First-principles data

GGA-PBEsol predicts that Sn2V2CGe3 in Pmm2 (on the lattice of Sn2Si2CGe3) has a total magnetic moment per atom of 0.2 Bohr magnetons per atom. PBEsol+SOC predicts that MgMo2Se4 in Fd-3m (remark: not the ground state) has a total magnetic moment per atom of 0.8 Bohr magnetons per atom. HSE gives MnHgS2 in P3m1 (same cell size and shape as CdHgS2) a total magnetic moment per atom of 1.2 Bohr magnetons per atom. HSE predicts that CuV2O6 in P-1 (-0.5% uniaxial strain along [001]) has a total magnetic moment per atom of 0.1 Bohr magnetons per atom. AM05 gives Co2In3 in P-3m1 a total magnetic moment per atom of 0.1 Bohr magnetons per atom. DFT-LDA predicts that MnZnSn in P4/nmm (remark: not the ground state) has a total magnetic moment per atom of 0.8 Bohr magnetons per atom. optB86b-vdW gives BaMn2Sn2 in I4/mmm a total magnetic moment per atom of 0.0 Bohr magnetons per atom. r²SCAN gives Pb2CrSbO6 in C2/m a total magnetic moment per atom of 0.3 Bohr magnetons per atom.